## gaseous SnF(NH2)3⁺, doublet, cation of: triamidofluorotin
ωB97X-D3(BJ) results
largest N-Sn-N angle: 126 degrees

## gaseous SnMe(NH2)3⁻, doublet, anion of: triamido(methyl)tin
ωB97X-D3(BJ) results
remark: the ion is at best metastable
largest N-Sn-N angle: 163 degrees